Calculated properties

crystal & space group & functional & remark & mixing enthalpy with respect to F-43m Li2AgBi and F-43m Li2AgSb [meV atom⁻¹] \\
\hline
Ag4 Bi1 Li8 Sb3 & P-43m & MACE-MPA-0 (machine-learned potential) & doubtful: the cell and its end members may not have kept one structure & 3.042 \\